Computed values

r2SCAN+rVV10 predicts that the reaction [C4H9S]* + Ru(tmm)(CO)3 → [C4H9S]Ru(tmm)(CO)2* + CO (Ru(tmm)(CO)3 = tricarbonyl(trimethylenemethane)ruthenium) at a full inhibitor layer of butanethiol (bound by BuSH → C4H9S* + H*; 4.4 per nm²), less one molecule per cell, on bare NiSi(010) surface, indexed in Pnma with b as the shortest axis (1.13 nm² supercell) (remark: not checked against measurements; a spectator ligand has slipped on or left its metal; from a constrained structure, not a true saddle; the products lie above the transition state; the reference layer relaxed to a lower form; the slab has a lower form) has a transition-state energy (relative to the separated reactants) of 2.19 eV. HSE06-D3(BJ)//r2SCAN+rVV10 gives the reaction O-H* + WF6 → O-WF5* + HF at a full inhibitor layer of (dimethylamino)trimethylsilane (bound by SiMe3(NMe2) + H* → SiC3H9* + C2H7N; 2.7 per nm²) on amorphous Al2O3 with 7.2 OH per nm² (1.11 nm² cell) (remark: not checked against measurements; one patch of a glass that a learned potential made; the slab has a lower form) a transition-state energy (relative to the separated reactants) of 1.16 eV, an activation barrier (from the adsorbed state) of 1.62 eV, a shift of the transition-state energy by the inhibitor (inhibited less uninhibited surface, each at its best site) of 1.86 eV, a reaction energy (from the separated reactants to the adsorbed products) of 0.51 eV and a reaction energy (from the separated reactants to the separated products) of -0.01 eV. r2SCAN+rVV10 gives the reaction Ru(EtCp)2 → C14H17Ru* + H* (by C-H scission, on the surface's metal atoms; Ru(EtCp)2 = bis(ethylcyclopentadienyl)ruthenium) at a full inhibitor layer of 1-octanethiol (bound by OctSH → C8H17S* + ½ H2; 5.6 per nm²), less one molecule per cell, on clean TiN (100) facet (1.78 nm² supercell) (remark: not checked against measurements; from a constrained structure, not a true saddle; the reference layer relaxed to a lower form) a transition-state energy (relative to the separated reactants) of 2.47 eV, an activation barrier (from the adsorbed state) of 3.04 eV and a shift of the transition-state energy by the inhibitor (inhibited less uninhibited surface, each at its best site) of 2.14 eV. rev-vdW-DF2//r2SCAN+rVV10 predicts that the reaction Mo(PhEt)2 → C16H19Mo* + H* (by C-H scission; Mo(PhEt)2 = bis(ethylbenzene)molybdenum) at a full inhibitor layer of butanethiol (bound by BuSH → C4H9S* + ½ H2; 6.1 per nm²), less one molecule per cell, on clean tungsten (110) surface (1.48 nm² supercell) (remark: not checked against measurements; a structure isn't fully relaxed; an unconfirmed saddle; the reference layer relaxed to a lower form) has a transition-state energy (relative to the separated reactants) of 1.38 eV and a shift of the transition-state energy by the inhibitor (inhibited less uninhibited surface, each at its best site) of 4.63 eV. RPBE//r2SCAN+rVV10 gives the reaction Zr(NMe2)4 → C8H23N4Zr* + H* (by C-H scission; Zr(NMe2)4 = tetrakis(dimethylamido)zirconium) on disordered RuO2 layer on Ru(0001), with 3.8 OH per nm² (a model of ruthenium's native oxide) (1.57 nm² cell) (remark: r2SCAN+rVV10 missed its lab check on barriers; its electronic state is in doubt; one patch of a glass that a learned potential made) a transition-state energy (relative to the separated reactants) of 1.18 eV. rev-vdW-DF2//r2SCAN+rVV10 predicts that the reaction Ru(EtCp)2 → Ru(EtCp)* + EtCp* (Ru(EtCp)2 = bis(ethylcyclopentadienyl)ruthenium) at a full inhibitor layer of butanoic acid (bound by nPrCOOH → C4H7O2* + ½ H2; 6.1 per nm²) on clean copper (111) surface (1.48 nm² supercell) (remark: not checked against measurements; a surface atom is drawn up, over an unknown barrier; from a constrained structure, not a true saddle; the inhibitors move aside, over an unknown barrier) has a transition-state energy (relative to the separated reactants) of 3.78 eV and an activation barrier (from the adsorbed state) of 4.23 eV. optB88-vdW//r2SCAN+rVV10 gives the reaction Ru(cymene)(C6H7)* + H2 → Ru(C6H7)(H2)* + cymene (with the co-reactant's H-H bond parted) on Cu2O(100) with 5.6 bridging OH per nm² (a model of copper's native oxide), carrying the product of Ru(cymene)(chd) → C16H21Ru* + H* (by C-H scission, and then H2O leaves to the gas, taking the surface's OH with it) (1.43 nm² supercell) (remark: not checked against measurements; a lower path may exist; from a constrained structure, not a true saddle; the precursor's own reaction is doubtful) a transition-state energy (relative to the separated reactants) of 1.34 eV. r2SCAN+rVV10 gives the reaction Hf(NMe2)4 → C8H23HfN4* + H* (by C-H scission; Hf(NMe2)4 = tetrakis(dimethylamido)hafnium) at a full inhibitor layer of butylphosphonic acid (bound by BuPO3H2 → PC4H10O3* + ½ H2; 5.4 per nm²), less one molecule per cell, on clean cobalt (0001) surface (1.47 nm² supercell) (remark: not checked against measurements; from a constrained structure, not a true saddle) a transition-state energy (relative to the separated reactants) of 3.32 eV and an activation barrier (from the adsorbed state) of 3.93 eV. rev-vdW-DF2//r2SCAN+rVV10 gives the reaction [C5HF6O2]* + Ru(tmm)(CO)3 → [C5HF6O2]Ru(tmm)(CO)2* + CO (Ru(tmm)(CO)3 = tricarbonyl(trimethylenemethane)ruthenium) at a full inhibitor layer of hexafluoroacetylacetone (enol) (bound by Hhfac → C5HO2F6* + ½ H2; 2.5 per nm²) on clean ruthenium (0001) surface (1.57 nm² supercell) (remark: not checked against measurements; from a constrained structure, not a true saddle) a transition-state energy (relative to the separated reactants) of 2.55 eV and an activation barrier (from the adsorbed state) of 2.92 eV. HSE06-D3(BJ)//r2SCAN+rVV10 predicts that the reaction Hf(NMe2)4 → HfC8H24N4(H)* (in which the surface's O-H bond parts, with what it took from the surface in brackets; Hf(NMe2)4 = tetrakis(dimethylamido)hafnium) at a full inhibitor layer of p-toluidine (bound by toluidine + OH* → C7H8N* + H2O; 4.2 per nm²) on a-HfO2 with an OH site density of 6.7 sites/nm² (1.19 nm² supercell) (remark: not checked against measurements; a higher saddle may lie on the way; one patch of a glass that a learned potential made) has a transition-state energy (relative to the separated reactants) of 2.53 eV and an activation barrier (from the adsorbed state) of 3.24 eV. optB88-vdW//r2SCAN+rVV10 predicts that the reaction Ru(tmm)(CO)3 → Ru(tmm)(CO)2* + CO* (Ru(tmm)(CO)3 = tricarbonyl(trimethylenemethane)ruthenium) at a full inhibitor layer of butanethiol (bound by BuSH → C4H9S* + H*; 2.5 per nm²), less one molecule per cell, on clean TiC (100) facet (1.21 nm² supercell) (remark: not checked against measurements) has a transition-state energy (relative to the separated reactants) of -0.54 eV, an activation barrier (from the adsorbed state) of 0.96 eV, a shift of the transition-state energy by the inhibitor (inhibited less uninhibited surface, each at its best site) of -0.08 eV and a reaction energy (from the separated reactants to the adsorbed products) of -0.53 eV. optB88-vdW//r2SCAN+rVV10 predicts that the reaction O-H* + Ru(EtCp)2 → O-Ru(EtCp)* + EtCpH (Ru(EtCp)2 = bis(ethylcyclopentadienyl)ruthenium) at a full inhibitor layer of ethanol (bound by EtOH + OH* → C2H5O* + H2O; 3.4 per nm²), less one molecule per cell, on a-MoO3 with 4.1 OH/nm² (Mo native oxide model) (1.46 nm² supercell) (remark: not checked against measurements; from a constrained structure, not a true saddle; one patch of a glass that a learned potential made) has a transition-state energy (relative to the separated reactants) of 0.14 eV and a shift of the transition-state energy by the inhibitor (inhibited less uninhibited surface, each at its best site) of 0.50 eV. HSE06-D3(BJ)//r2SCAN+rVV10 gives the reaction MoO2Cl2 → MoO2Cl* + Cl* at a full inhibitor layer of 3-hexyne (bound by hexyne + H* → C6H11*; 2.8 per nm²) on model of the native oxide film on cobalt, wurtzite CoO(0001) with bridging OH at a surface density of 5.7 nm⁻² (1.40 nm² supercell) (remark: not checked against measurements; from a constrained structure, not a true saddle; the top may be a constrained point on the way into the layer) a transition-state energy (relative to the separated reactants) of 0.79 eV and a shift of the transition-state energy by the inhibitor (inhibited less uninhibited surface, each at its best site) of 3.36 eV. optB88-vdW//r2SCAN+rVV10 predicts that the reaction Ru(tmm)(CO)3 → Ru(tmm)(CO)2* + CO* (Ru(tmm)(CO)3 = tricarbonyl(trimethylenemethane)ruthenium) on clean NiAl (110) facet (0.92 nm² supercell) (remark: r2SCAN+rVV10 missed its lab check on barriers; a higher saddle may lie on the way; a lower path may exist) has a transition-state energy (relative to the separated reactants) of -0.39 eV. r2SCAN+rVV10 gives the reaction O-H* + Mo(MeCp)(CO)2(NO) → O-Mo(CO)2(NO)* + MeCpH (Mo(MeCp)(CO)2(NO) = dicarbonyl(methylcyclopentadienyl)(nitrosyl)molybdenum) at a full inhibitor layer of (dimethylamino)trimethylsilane (bound by SiMe3(NMe2) + H* → SiC3H9* + C2H7N; 2.8 per nm²) on amorphous SiO2 with 4.1 OH per nm² (1.45 nm² cell) (remark: not checked against measurements; a higher saddle may lie on the way; a structure isn't fully relaxed; from a constrained structure, not a true saddle; one patch of a glass that a learned potential made; the slab has a lower form) a transition-state energy (relative to the separated reactants) of 3.01 eV, an activation barrier (from the adsorbed state) of 3.58 eV and a shift of the transition-state energy by the inhibitor (inhibited less uninhibited surface, each at its best site) of 2.39 eV. optB88-vdW//r2SCAN+rVV10 predicts that the reaction PH2(tBu) → PH(tBu)* + H* (PH2(tBu) = (tert-butyl)phosphine) on Cl/Si0.5Ge0.5(100)-(2×1) (two Cl per dimer, one on each atom) (1.22 nm² supercell) (remark: r2SCAN+rVV10 missed its lab check on barriers; one random arrangement of the alloy) has a transition-state energy (relative to the separated reactants) of 0.63 eV.